First-principles data

oxygen vacancy (V_O) in the vicinity of the GeO<sub>2</sub>/Ge(111) interface, distance to interface 1 = 0.6 Å, in a-GeO<sub>2</sub>, Ge coordination number 2 | DFT-HSE06 (remark: one site in one model; one charge is only metastable; this method missed its lab check) | E − E<sub>v</sub> of Ge for the vertical -2 → -1 transition 0.76 eV | E(q = -1, geometry of q = -2) − E(q = -1, relaxed geometry) 0.33 eV | configuration coordinate displacement ΔQ for the -1/-2 transition 5.4 amu^½ Å
the gas-phase protolysis GeH4 + (CH3)3CNH2 → GeH3NHC(CH3)3 + H2 | ωB97X-D3(BJ) | length of the newly formed Ge–N bond in the first product 1.84 Å | Ge-N Mayer BO (bond formed, product 1) 1.03 | first product's Hirshfeld charge on germanium 0.32 e | H–H bond distance (new bond, second product) 0.76 Å | second-product Mayer bond order for the new H-H bond 1.00
bare tetragonal SrTiO3(001), SrO-ended, ordered monolayer of the alcohol C10H5F17O (R-OH → RO* + H*, R = 1H,1H,2H,2H-perfluorodecyl, H* on a surface anion), packing density 2.2 molecules/nm², 2 per supercell | rev-vdW-DF2 (remark: this kind of calculation missed its lab check; such changes were mostly too negative) | vacuum level shift ΔE<sub>vac</sub> on coating, excluding band bending 1.46 eV
reaction IrCp(CO)2* → Ir(cyclo[CCHCHCHCH])(CO)2* + H* on Ir(211) precovered with 7.7 O per nm², in-plane cell area 1.82 nm² | RPBE//rev-vdW-DF2 (remark: an adsorbed state may be short-lived; further bonds break past the saddle; the reactant is unbound in this method, so this means little) | E<sub>TS</sub> − E<sub>IS</sub>, with the adsorbed reactant as initial state 0.73 eV
SrTiO<sub>3</sub> in the perovskite structure with 4 Ca and 4 Hf substituting for Sr and Ti, respectively, per 8 f.u., one SQS supercell relaxed to zero stress, P1 symmetry | HSE06 on r²SCAN+rVV10 geometries (remark: not checked against measurements) | calculated bandgap energy 4.24 eV
HfZrO4 (Pc), C on O's site next to Ga on Hf's site, polar orthorhombic phase, Hf and Zr in alternate (001) planes, charge 0, spin 1/2, on the O site with 2 Hf and 1 Zr at a mean 2.11 Å, about C1 symmetry, nucleus: Zr with 7 O at 2.03 to 2.83 Å and 1 C at 2.31 Å, 2.31 Å from the atom with the most spin | DFT-HSE06 (remark: this charge is never the stable one; the isotropic part lacks core polarization) | anisotropic component (A∥ − A<sub>iso</sub>)/2 of the ⁹¹Zr hyperfine tensor -0.60 MHz
polar dissociation of an isolated Nb(CF<sub>3</sub>)Cl<sub>4</sub> molecule to NbCl<sub>4</sub>⁺ and CF<sub>3</sub>⁻ by electron impact | ωB97M-V//ωB97X-D3(BJ) (remark: not checked against measurements) | thermochemical onset at 0 K 7.50 eV
amorphous In-Ga-Zn oxide (In:Ga:Zn = 3:2:1), Zn atom (neighbours O at 1.98, 2.01, 2.04, 2.12 and 2.22 Å; nearest metal In at 3.06 Å), defect-free, quenched sample 6 | DFT-r2SCAN (remark: not checked against measurements; a learned potential made the glass) | initial-state Zn 1s core-level shift (CLS) from the mean Zn binding energy in the defect-free film -0.49 eV